Calculated properties

CuNi3Au3In3 (P3m1) / LDA / density of states within about 0.2 eV of the Fermi level 0.462 states/eV per atom
MnCo2Al (Fm-3m) / WC / net moment 1.01 μB/atom; vs lab value: saturation moment per atom = 1.01 μB (L2_1 Heusler)